DFT results

DFT (r2SCAN) gives ordered AlP0.5As0.5 in P3m1 an atomic volume of 21.7 Å³/atom.
DFT (LDA) predicts that TaVC2 in P4/mmm has a near-Fermi-level density of states (DOS, window half-width ≈ 0.2 eV) of 0.511 states/eV per atom and a ⟨vF⟩ of 5.112 10⁵ m/s.
rev-vdW-DF2 gives W3MoSSe7 in P3m1 (+2% biaxial strain in the (0001) plane) an electron effective mass m* of 0.46 mₑ.
DFT (PBE) predicts that Ag3NiAl4 in R3 (on the lattice of Pt3NiAl4) has a near-Fermi-level density of states (DOS, window half-width ≈ 0.2 eV) of 0.244 states/eV per atom.